Crystal	Space group	Case	Functional	Lowest optical phonon at the zone centre (negative if imaginary) [cm⁻¹]
gallium phosphide	-	2D sheet, same cell size and shape as GaAs	DFT-PBE	-66.80
dhcp silver	-	+1.5% strain along the [1-100] axis, no transverse cell relaxation	DFT-PBEsol	50.92
hexagonal Hg6MgTa	No. 187	-	PET-OMat-S (machine-learned potential)	-30.10
tetragonal Hf3N7TiZr3	No. 107	-	PET-MAD-S 1.6 (machine-learned potential)	62.76
cubic AlBa2OsS6	No. 225	-	DFT-PBEsol	-109.2
InAl2N3	I-4m2	-	DFT-PBEsol	156.6
hexagonal silicon carbide	No. 187	+3.6% (0001) biaxial strain, out-of-plane dimension fixed	GFN1-xTB (tight binding)	10.60
tetragonal Co3Mn	No. 123	-	PET-OMat-S (machine-learned potential)	190.3
MoRh	R-3m	+1% biaxial strain in the (0001) plane	DFT-PBEsol	112.2
cadmium fluoride	-	2D sheet, uniaxial strain of +1.6% parallel to the shortest primitive vector	RPBE	228.2
BiSb3SeTe5	-	sheet	DFT-PBEsol	33.72
niobium diselenide	-	2D sheet, isotropic in-plane strain of +0.75%	DFT-PBE	122.8
rhombohedral ClMg2P	No. 160	+1.2% equibiaxial strain in (0001)	DFT-PBE	71.76
trigonal Al3As2P	No. 156	-	RPBE	69.81
trigonal Cd2SSe	No. 156	-	PET-MAD-S 1.6 (machine-learned potential)	29.38
rock-salt calcium telluride	No. 225	+2% strain along the [001] axis, no transverse cell relaxation	DFT (r2SCAN)	135.4
monoclinic zirconium titanate	No. 12	+1.5% equibiaxial strain in (010)	DFT (r2SCAN)	107.6
trigonal HgSeTeZn	No. 156	same cell size and shape as CdZnSeTe	PET-MAD-S 1.6 (machine-learned potential)	31.55
cuprite cuprous oxide	-	-	DFT-PBEsol	64.61
tetragonal O2Sc2Te	No. 139	-	MACE-MPA-0 (machine-learned potential)	47.57
CoNiSiS4	Cm	-	MACE-MPA-0 (machine-learned potential)	88.09
trigonal HgTe2Zn	No. 156	-	Stillinger-Weber (force field)	45.27
tetragonal KLiTe	No. 129	+1% equibiaxial strain in (001)	SevenNet-l3i5 (machine-learned potential)	60.28
rutile iridium oxide	-	-2% [001] uniaxial strain	DFT (r2SCAN)	170.0